Computed values

Calculations on the P_As defect (site 2 of 5) in BeAs₂ (space group C2/c) (1-in-16 replacement) with HSE12s yield a calculated largest energy gap near the Fermi level of 1.056 eV and a calculated HOMO-LUMO energy gap ΔE_HL of 1.056 eV.